Calculated properties

W$_{2}$CrMn (#225), on the lattice of V2CrMn; PBEsol; bulk modulus K: 504 GPa
Ca$_{3}$Ag$_{4}$In$_{2}$ (#12); SevenNet-l3i5 (machine-learned potential); bulk modulus K: 45 GPa
BaSrSbCl (R3m); SevenNet-0 (machine-learned potential); bulk modulus K: 38 GPa
CrRu$_{5}$ (#189); PET-OMat-S (machine-learned potential); bulk modulus K: 273 GPa
Sr$_{3}$Fe$_{2}$O$_{4}$Cl$_{2}$ (#139); PET-OMat-S (machine-learned potential); bulk modulus K: 62 GPa
CoNi$_{12}$Li$_{3}$ (#123); PET-OMat-S (machine-learned potential); bulk modulus K: 148 GPa
IrRh2Fe3Cu2 (Fmmm); MACE-MPA-0 (machine-learned potential); bulk modulus K: 200 GPa
Ca5CrNi2O8 (P4/mmm); PBEsol; bulk modulus K: 135 GPa
Cu$_{3}$P$_{2}$O$_{8}$ (#2); MACE-MPA-0 (machine-learned potential) (remark: not the ground state; doubtful: it relaxed to a cell whose proportions differ from the given one's by over 8%); bulk modulus K: 41 GPa
AgCd2AlSe4 (I-42m); HSE06; bulk modulus K: 53 GPa
Ra$_{2}$Sr$_{2}$SiGe (#115), on the lattice of Ba2Sr2SiGe; PBEsol; bulk modulus K: 27 GPa
AuGaGeSe$_{4}$ (#82); vdW-DF-C09; bulk modulus K: 43 GPa
Co$_{3}$Zn$_{2}$Sn (#164); PET-OMat-S (machine-learned potential); bulk modulus K: 155 GPa
Hf$_{4}$AuGeC$_{2}$ (#187); HSE06; bulk modulus K: 167 GPa
CaB$_{2}$O$_{4}$ (#87); PBEsol; bulk modulus K: 67 GPa
Fe$_{3}$Pt$_{2}$Ni$_{3}$ (#115); SevenNet-l3i5 (machine-learned potential); bulk modulus K: 180 GPa
CdPo (F-43m); PET-MAD-S 1.6 (machine-learned potential); bulk modulus K: 37 GPa
Pt$_{3}$Ni$_{5}$ (#119); EAM (force field); bulk modulus K: 206 GPa
CaC2-type BaO$_{2}$; r2SCAN; bulk modulus K: 78 GPa [observed: bulk modulus = 105 GPa]
CaRh$_{2}$Sn$_{7}$ (#139); MACE-MPA-0 (machine-learned potential); bulk modulus K: 63 GPa
YAg$_{3}$Al$_{2}$ (#65); PET-OMat-S (machine-learned potential); bulk modulus K: 88 GPa
La$_{2}$YAg$_{3}$O$_{6}$ (#12); SevenNet-l3i5 (machine-learned potential); bulk modulus K: 98 GPa
PtLi8 (I4/mmm); PET-OMat-S (machine-learned potential); bulk modulus K: 21 GPa
FrAg$_{2}$CuTe$_{2}$ (#12); r2SCAN (remark: doubtful: it relaxed to a cell whose proportions differ from the given one's by over 8%); bulk modulus K: 13 GPa